We ran DFT-HSE06 on Y_Si in 4H-silicon carbide in P6_3mc (in its lowest form at each charge) (remark: not checked against measurements) and found that its trap level E_t − E_v (0/−) is 0.80 eV, its linear pressure coefficient of ε(0/-1) − E_VBM is 6 meV/GPa and its linear pressure coefficient of E_CBM − ε(0/-1) is -4 meV/GPa. When an O vacancy near the o-Hf0.5Zr0.5O2(100)/a-SiO2 interface (5.8 Å into the amorphous SiO2 from interface 2, at a site bonded to 2 Si) is calculated with HISS (remark: one site in one model; a metastable level in HSE06; the same calculation in HSE06 missed its lab check), the E_t − E_V (+2/+1, o-Hf0.5Zr0.5O2) is 1.83 eV and the E_t − E_V (+1/0, o-Hf0.5Zr0.5O2) is 1.46 eV. When O_Ge at the ESF on the (111) plane in Ge (germanium) in Fd-3m (charge 0) is calculated with r2SCAN (VASP), the ΔV_rel at a site remote from the fault plane is -12.5 Å³. When a C atom (bonded to 3 H and N; one of 8 alike) of intact adsorbed Hf(NMe2)4 on clean TiN(100) surface (coverage 0.86 per nm²) is calculated with r2SCAN on r2SCAN+rVV10 geometries, the net Bader charge of the carbon atom in the ground state is 0.40 e and the difference between the highest and lowest initial-state C 1s shifts of like atoms is 0.47 eV.